First-principles data

formula; space group; method; computed E_g^dir [eV]; density [g/cm³]; E_hull (compound itself excluded from the hull) [meV per atom]
HgB₂Se₂; P3̄m1; r²SCANh; 1.68; 6.52; 81